Simulation summary

At the PBEsol level, MoWO6 (molybdenum tungsten oxide) (#99) (uniaxially strained by +1.5% along [100]) shows an E_strain of 1.966 meV atom⁻¹ and a σ (uniaxial, tension positive) of 3.193 GPa.
According to PBE, NaAlAsI (#69) (-0.5% equibiaxial strain in (010)) has an E_strain of 0.331 meV atom⁻¹ and a mean in-plane stress σ∥ (positive = tensile) of -0.267 GPa.
At the SevenNet-l3i5 (machine-learned potential) level, EuTiO3 (Pm-3m) (+0.5% biaxial strain in the (001) plane) shows an E_strain of 0.642 meV atom⁻¹ and a mean in-plane stress σ∥ (positive = tensile) of 1.672 GPa.
At the PET-MAD-S 1.6 (machine-learned potential) level, Y3Au3Sb4 (yttrium gold antimonide) (#220) (-1.2% equibiaxial strain in (001)) shows an E_strain of 3.210 meV atom⁻¹ and a mean in-plane stress σ∥ (positive = tensile) of -1.763 GPa.
According to PBE+D3(BJ), PtS2 (platinum sulfide) (#164) (-0.8% equibiaxial strain in (0001)) has an E_strain of 1.624 meV atom⁻¹ and a mean in-plane stress σ∥ (positive = tensile) of -1.903 GPa.
According to MACE-MPA-0 (machine-learned potential), the Ti-Co-Al compound Ti3Co2Al2 (#12) (-1.5% equibiaxial strain in (001)) has an E_strain of 3.559 meV atom⁻¹ and a mean in-plane stress σ∥ (positive = tensile) of -2.599 GPa.
At the GFN1-xTB (tight binding) level, TiO2 (titanium oxide) (#152) (uniaxially strained by -0.5% along [0001]) shows an E_strain of 0.057 meV atom⁻¹ and a σ (uniaxial, tension positive) of -0.241 GPa.
According to LDA, Li2TaSbO6 (#146) (+1% equibiaxial strain in (0001)) has an E_strain of 1.322 meV atom⁻¹ and a mean in-plane stress σ∥ (positive = tensile) of 2.447 GPa.
At the PBEsol level, HfZr3O8 (Pmm2) (-1% biaxial strain in the (001) plane) shows an E_strain of 4.338 meV atom⁻¹ and a mean in-plane stress σ∥ (positive = tensile) of -5.976 GPa.
At the PBE+D3(BJ) level, 3R-GaSe (+2% equibiaxial strain in (0001)) shows an E_strain of 6.035 meV atom⁻¹ and a mean in-plane stress σ∥ (positive = tensile) of 2.033 GPa.
At the PBE level, IrCo3Si4 (iridium cobalt silicide) (#146) ((0001)-plane biaxial strain: -3%, cell clamped out of plane) shows an E_strain of 36.91 meV atom⁻¹ and a mean in-plane stress σ∥ (positive = tensile) of -18.07 GPa.
At the PBEsol level, Li6NbAsO8 (#3) (uniaxially strained by +3% along [010]) shows an E_strain of 3.045 meV atom⁻¹ and a σ (uniaxial, tension positive) of 3.629 GPa.
At the LDA level, Ge2Bi2Te5 (#8) (-0.8% equibiaxial strain in (001)) shows an E_strain of 1.310 meV atom⁻¹ and a mean in-plane stress σ∥ (positive = tensile) of -0.846 GPa.
At the AM05 level, KNa2Cl3 (potassium sodium chloride) (#71) (uniaxially strained by +3% along [100]) shows an E_strain of 2.020 meV atom⁻¹ and a σ (uniaxial, tension positive) of 0.813 GPa.
According to MACE-MPA-0 (machine-learned potential), W2MoSi6 (C2/m) (-1% biaxial strain in the (010) plane) has an E_strain of 5.151 meV atom⁻¹ and a mean in-plane stress σ∥ (positive = tensile) of -6.148 GPa.
At the r2SCAN level, wurtzite GaSb ((0001)-plane biaxial strain: +1%, cell clamped out of plane) shows an E_strain of 2.059 meV atom⁻¹ and a mean in-plane stress σ∥ (positive = tensile) of 1.332 GPa.